DFT results

Compound, Symmetry, Case, Functional, Remark, Result, observed
MgHfTi2C, "P4/mmm, #123", "neutral titanium vacancy, supercell size: 30 atoms", r2SCAN, -, mean radial shift ⟨Δr⟩ of the defect's first neighbours (negative if inward) 0.080 angstrom; maximum displacement of a host atom from its unrelaxed position 0.081 angstrom, -
MgLaSn, "P6_3/mmc, #194", "neutral tin-on-magnesium antisite defect, supercell size: 36 atoms", r2SCAN, -, N(E) within ~0.4 eV of E_F 0.348 states/eV per atom, -
Hf3AuCu2Zn3, "P-62m, #189", "(10-10) surface plane, film 6.0 angstroms in thickness", HSE06, doubtful: it includes the strain energy of another functional's geometry, surface energy σ 2.3 J m⁻², -
Li5CuO4, "C2/m, #12", "(100) surface plane, film 8.9 angstroms in thickness", HSE06, -, electron affinity χ 4.1 eV, -
Ga4Al2N3AsP2, "R3, #146", -, SevenNet-l3i5 (machine-learned potential), -, compression modulus 77 GPa, -
BeP2, "P4_12_12, #92", "magnesium dopant on a beryllium site, sublattice concentration 1/16", r2SCAN, -, lattice constant a 4.829 angstrom; c-axis lattice parameter 17.27 angstrom; average distance from the dopant site to its 4 nearest neighbors 2.437 angstrom; relative change in volume per atom 2.252 %, -
Sr2Pd, I4/mcm, "(101) surface, 10.1 Å film", LDA, -, surface energy σ 0.7 J m⁻², -
Ta2CrRu, "Fm-3m, #225", "gold dopant on a ruthenium site, sublattice concentration 1/8", TM, doubtful: it includes the strain energy of another functional's geometry, energy of substitution 2.2 eV, -
MgZnTe2, "Pnma, #62", "(100) surface plane, film 11.2 angstroms in thickness", PBEsol, -, electron affinity χ 4.3 eV, -
Ca2Au4Zn3Sn, "P-4m2, #115", "neutral zinc vacancy (8-fold site), vs. pure elements, 30 atoms/cell", LDA, doubtful: it includes the strain energy of another functional's geometry, formation energy E_f 1.1 eV, -
FeB-type TiSi, -, -, HSE12s+SOC, -, computed band gap 0.0 eV, "band gap 0 eV (metallic, no gap)"
GeSe2, "I-42d, #122", -, TASK, -, computed largest energy gap near the Fermi level 2.545 eV; computed energy of the lowest unoccupied state relative to the highest occupied state 2.545 eV, GeSe2 (amorphous): optical gap 2.25 eV
Y2CrMnO6, "P2_1/c, #14", "(010) surface plane, film 11.3 angstroms in thickness", PBEsol, not the ground state, magnetization M 0.7 μ_B/atom, -
Ca4Mg, "P-42_1c, #114", "(001) surface plane, film 11.5 angstroms in thickness", LDA, "doubtful: the k-mesh, or the interpolation on it, may be too coarse", E_vac − E_F 2.9 eV, -
BaCu2In, P63/mmc, -, LDA, -, N(E) within ~0.2 eV of E_F 0.582 states/eV per atom; G_VRH 21.09 GPa; E_Hill 56.01 GPa; second-order elastic constant C11 117.5 GPa; second-order elastic constant C12 61.62 GPa; second-order elastic constant C13 23.46 GPa, -
Na3Ca3Sb2Bi, "P-62m, #189", -, HSE06, -, m_h* (harmonic average over directions) 0.283 mₑ, -
A15 V3Au, -, "indium dopant on a gold site, sublattice concentration 1/8", MS-PBEl, -, N(E) within ~0.4 eV of E_F 1.284 states/eV per atom, -
V2WFe4Ga, "Pmmm, #47", -, r2SCAN, doubtful, N(E) within ~0.4 eV of E_F 0.824 states/eV per atom; spin polarisation near the Fermi level 5.66 %; G_VRH 74.76 GPa; E_Hill 192.3 GPa; largest single-site spin moment (m_max) 2.580 Bohr magnetons; ν_H 0.286, -
Rh8Al, "I4/mmm, #139", -, PET-OMAD-S (machine-learned potential), -, second-order elastic constant C44 172.5 GPa; ν_H 0.262; longitudinal sound velocity v_l (polycrystalline) 6.179 km s⁻¹; transverse elastic wave velocity in the polycrystal 3.508 km s⁻¹; Debye temperature derived from elastic moduli 487.8 K, -
NaBiHf2O6, R3, "neutral H interstitial, 40-atom cell", BLYP, "doubtful: the run may have ended in a false, metastable or unconverged electronic or spin state", net spin magnetisation per cell 0.002 Bohr magnetons; largest single-site spin moment (m_max) 0.001 Bohr magnetons, -
Co3Si, "I4/mcm, #140", "(101) surface plane, film 6.0 angstroms in thickness", PBEsol+DMFT, -, computed band gap 0.0 eV, "bulk Co3Si (phase not stated): band gap 0 eV (metallic, no gap)"
Y2PTe, "R3m, #160", "sulfur dopant on a phosphorus site, 25% S doping", MS-PBEl, -, N(E) within ~0.4 eV of E_F 0.407 states/eV per atom, -
Ta3VPt8Ni4, "I222, #23", -, r2SCAN+rVV10, -, magnetization M 0.1 μ_B/atom, -
primitive tetragonal YRh4B4, -, "aluminum dopant on a boron site, sublattice concentration 1/16", MS-B86bl, doubtful: it includes the strain energy of another functional's geometry, energy of substitution -0.2 eV, -
Y4SnSiS2, "I-4m2, #119", -, HSE06, -, formation energy per atom -1.5 eV atom⁻¹, -
defect stannite ZnGa2Se4, "I-42m, #121", "silicon dopant on a gallium site, sublattice concentration 1/10", PBEsol, -, energy of substitution 1.6 eV, -
TlCdInBr6, "P312, #149", "(11-20) surface plane, film 14.0 angstroms in thickness", LDA, -, electron affinity χ 4.5 eV, -
ZrPt5As, "P4/mmm, #123", "neutral platinum self-interstitial, supercell size: 28 atoms", PBEsol, -, N(E) within ~0.4 eV of E_F 0.410 states/eV per atom, -
RuIr3Co3, P63/m, -, PBEsol, -, lattice constant a 6.920 angstrom; c-axis lattice parameter 4.191 angstrom, -
Ti3CuAg2S8, R-3m, -, N12, -, N(E) within ~0.4 eV of E_F 0.358 states/eV per atom; mixing energy relative to Ti3Cu3S8 and Ti3Ag3S8 in the R-3m structure 12.90 meV atom⁻¹, -
LiYS2, "I4_1/amd, #141", "(101) surface plane, film 9.7 angstroms in thickness", WC, -, ionization potential 5.7 eV, -
TiRu3Al2, "P4/mmm, #123", "neutral aluminum-on-titanium antisite defect, supercell size: 24 atoms", HSE06, -, N(E) within ~0.4 eV of E_F 0.476 states/eV per atom, -